Crystal, System, Method, Remark, log10[uptake rate on Cu(111) / uptake rate on SiO2] at 150 °C, log10[uptake rate on Cu(111) / uptake rate on SiO2] at 250 °C
clean copper (111) versus OH-terminated amorphous SiO2 (4.1 OH/nm²), "initial uptake of tetraisopropoxohafnium after the inhibitor butanethiol (100 Pa; a layer with a one-molecule gap in each cell wherever it stays), precursor partial pressure 10 Pa", transition-state theory on rev-vdW-DF2//r²SCAN+rVV10 (no better than guessing on published processes), "this method missed its lab check on sticking probabilities; first steps on ideal surfaces, not a film's selectivity; one patch of a glass that a learned potential made; the slab has a lower form; this approach missed its lab check on selectivity; uptake on Cu(111) may be too high", -22.2, -19.5